Q: What does LAK on r²SCAN geometries give for an O atom (bonded to 1 In and 3 Zn; 2.85 Å from the defect) at an O vacancy (charge 0; the missing O was bonded to 2 In and 2 Zn; nearest metals Zn at 1.5 Å, In at 1.9 Å, In at 2.0 Å, Zn at 2.9 Å and Zn at 3.5 Å) in amorphous In-Ga-Zn oxide (In:Ga:Zn = 5:1:3) (remark: such values missed their lab check; a learned potential made the glass; the structure isn't a minimum in HSE06)?
A: The ¹⁷O quadrupole coupling C_Q (eQV_zz/h) is 2.85 MHz.

Task: estimate the r²SCAN with HSE06 band edges result for cerium substituting for titanium (Ce_Ti) in macedonite (PTO) (μi = μi(pure element) for every species) (remark: not checked against measurements).
Answer: E_form (EF at midgap) 0.45 eV and ground-state defect charge for EF − EV = Eg/2 0.00 e

Task: estimate the LAK on r²SCAN geometries result for a Ga atom (bonded to 4 O; 3.40 Å from the defect) at an O vacancy holding one H (charge -1; as H on metal; the missing O was bonded to 2 In, 1 Ga and 1 Zn; nearest metals In at 1.7 Å, Ga at 1.8 Å, Zn at 2.3 Å, In at 2.5 Å and Zn at 3.8 Å) in amorphous 4:1:1 indium-gallium-zinc oxide (remark: such values missed their lab check; a learned potential made the glass; metals trap two of the electrons, and in HSE06 such forms are almost never as stable as charge +1).
Answer: C_Q (e²qQ/h) of ⁷¹Ga 19.1 MHz

Task: estimate the HSE06 result for the niobium-vacancy pair (Nb_Zr–V_O) in m-zirconium dioxide (energetically preferred configuration in each charge state) (remark: not checked against measurements).
Answer: Ω_rel for q = -1 with EF at the valence-band maximum -0.7 Å^3 and relaxation volume at charge -1, Fermi level at the bottom of the conduction band -0.2 Å^3

Q: What does PBE0-D3(BJ)//ωB97X-D3(BJ) give for the reactant complex of the gas-phase oxidative addition Rh(C2H4)Cp + PH3 → RhH(C2H4)(PH2)Cp (multiplicity: singlet) (remark: not checked against measurements)?
A: The H − H(separated reactants) at 298 K is -172.3 kJ mol⁻¹.

Q: What does r²SCAN+rVV10 give for a surface As atom (bonded to 3 Ga, and to Al of the adsorbate; 0.2 Å below the adsorbate-free surface's top heavy atom) beside intact adsorbed AlMe3 on clean GaAs(110) slab (areal coverage of 0.74 per square nanometer)?
A: The minimum As–Ga bond length is 2.43 angstrom, the longest As–Ga bond is 2.51 angstrom and the d(As–Al_ads) is 2.53 angstrom.

Task: estimate the HISS result for an yttrium vacancy (V_Y) in cubic yttria (Y site in a shell of 6 O, mean radius 2.28 Å, charge states -1 and -2 with net moments of 0 μB and 1 μB respectively, the -2 state being metastable) (remark: one charge is never the lowest (negative U); a lower electronic state was found; one vibration describes it poorly; the host also self-traps holes; such barriers missed their lab check, and real ones can be far lower).
Answer: classical hole capture barrier at charge -2 from the configuration coordinate diagram 0.74 eV

Q: What does HSE06 give for substitutional gallium (Ga_Al) near the interface in an amorphous Al2O3-on-InGaZnO4 stack, both layers amorphous (distance to interface 2 = 1.3 Å, in a-Al2O3, O coordination number 4) (remark: one site in one model)?
A: The spin-only total magnetic moment of the supercell, charge state 0 is 0.00 Bohr magnetons, the nearest-neighbor distance of the Ga atom, to O, charge state 0 is 1.794 angstrom and the partial charge of the gallium atom from intrinsic atomic orbitals, charge state 0 is 1.11 e.

Task: estimate the LAK on r²SCAN geometries result for Si3Ge (P-4m2) with Mg on 6.25% of the Ge sites (7.5×10²⁰ cm⁻³) (ordered alloy, periodic array of neutral dopants, at the undoped r2SCAN lattice, no spin-orbit coupling) (remark: not checked against measurements; its carriers are neither clearly free nor bound).
Answer: energy of the conduction valley at 0.33 of the way from Γ to Z relative to the band edge in the undoped host 0.156 eV and doped-minus-undoped energy of the conduction valley at 0.33 of the way from Γ to Z relative to the conduction band edge -0.039 eV

Task: estimate the PBEsol result for the band of the N-H stretch of NH bonded to two Si (one mode per cell) at the reacting site after the step N-H* + B2H6 → N-B2H5* + H2 on (0001) surface of β-Si3N4 bearing 6.0 NH2 and 6.0 NH per square nanometer (slab model with a cell area of 1.5 nm²) (remark: not checked against measurements; the product may have lower forms).
Answer: out-of-plane IR intensity per cell 16 km/mol

Task: estimate the detailed balance with unit sticking on RPBE//rev-vdW-DF2 result for Al(dmap)Cl2 adsorbed on Al-terminated Ni2Al3(10-11) (dmap: 1-dimethylamino-2-propoxide) (remark: the same calculation in rev-vdW-DF2 missed its lab check on binding energies).
Answer: common logarithm of the desorption rate coefficient k_des in s⁻¹ at 200 °C 11.2, common logarithm of the desorption rate coefficient k_des in s⁻¹ at 300 °C 12.3 and common logarithm of the desorption rate coefficient k_des in s⁻¹ at 400 °C 13.1

Task: estimate the r²SCAN+rVV10//rev-vdW-DF2 result for the decomposition of adsorbed Si(CH3)(OC(CH3)(CHC(CH3)(O))) to adsorbed SiOC(CH3)(CHC(CH3)(O)) and adsorbed CH3 on Pt(111) (remark: not checked against measurements).
Answer: reaction energy with each species adsorbed separately 0.58 eV

Task: estimate the ωB97M-V/C-PCM//B3LYP-D4 result for the Si(NH2)3-NH2 + HF reaction in water (Si–N bond breaking, silicon nitride cluster model) (+1 explicit H₂O, etchant 1 mol/L, alternative associative pathway (not the lowest-barrier one found)) (remark: this method missed its lab check; ωB97M-V's Si-N barriers are far below those from measured etch rates).
Answer: Gibbs energy of activation at 25 °C taken as the largest increase from the reactants or any preceding minimum 24.0 kJ mol⁻¹

Q: What does rev-vdW-DF2 give for an ordered monolayer of the carboxylic acid C11H5F17O2 (R-COOH → RCOO* + ½ H2, R = 1H,1H,2H,2H-perfluorodecyl) on bare W(110) surface (packing density 2.83 molecules/nm², 1 per supercell) (remark: not checked against measurements; a carboxylate has bent over, and binds through its carbon too)?
A: The monolayer formation energy per molecule from the uncoated substrate and the vapor (negative values favorable) is -2.83 eV and the reaction energy per unit area relative to the uncoated surface and gas-phase molecules (negative = favorable) is -8.0 eV/nm².

Task: estimate the r2SCAN result for a Ga atom (neighbours O at 1.85, 1.87, 1.90 and 1.90 Å; nearest metal Ga at 3.08 Å) in amorphous In-Ga-Zn oxide (In:Ga:Zn = 1:4:1) (defect-free, quenched sample 5) (remark: not checked against measurements; a learned potential made the glass).
Answer: ΔEB(Ga 1s, initial state) with respect to the pristine-film Ga average 0.27 eV

Task: estimate the RPBE on rescaled r²SCAN geometries result for a freestanding 0.42-nm-thick (110)-oriented thin film of zirconium trialuminide (Al3Zr) (space group I4/mmm, no. 139) (3-atomic-layer D023 slab, both terminations Al, 300 K, in-plane current along [1-1-1]) (remark: not checked against measurements; partly reconstructed from the ideal cut).
Answer: ballistic conductance per unit width at E − EF = -0.2 eV 2.45 G₀/nm, ballistic conductance per unit width at E − EF = -0.1 eV 2.28 G₀/nm, ballistic conductance per unit width at E − EF = +0.1 eV 1.64 G₀/nm and ballistic conductance per unit width at E − EF = +0.2 eV 1.54 G₀/nm